Calculated properties

* InPS4(1 1 2) in I-4, S termination above 2 S, from the bulk band edges: DFT (r2SCAN) electron affinity χ 4.4 eV
* InOF(0 0 1) in Fddd, a half layer of F termination above O, from the bulk band edges: DFT (r2SCAN) electron affinity χ 6.4 eV
* Ba2CaIrO6 in Fm-3m, (100) surface, ending in CaIrO4 over O, from the bulk band edges: hybrid DFT (HSE06) electron affinity χ 3.9 eV
* CrBO3 in R-3c, (10-14) surface, ending in O over CrBO, from the bulk band edges: hybrid DFT (HSE06) electron affinity χ 3.6 eV
* Ba8HfTi7O24(1 1 0) in I4mm, a half layer of O termination above Ba4Ti4O4, from the bulk band edges: hybrid DFT (HSE06) electron affinity χ 2.6 eV
* K2AgTaS4(0 1 0) in Fddd, 2 S termination above K2AgTa, from the bulk band edges: r2SCAN+rVV10 electron affinity χ 3.1 eV
* Nb2Rh2GaSb in I-42d, (001) surface, ending in Nb2GaSb over 2 Rh, from the bulk band edges: DFT (r2SCAN) electron affinity χ 4.0 eV
* SnS(0 1 0) in Cmcm, Sn termination above S, from the bulk band edges: hybrid DFT (HSE06) electron affinity χ 3.8 eV [observed: SnS (Pnma): electron affinity = 3.65 eV (single crystal, 300 K, XPS and IPES)]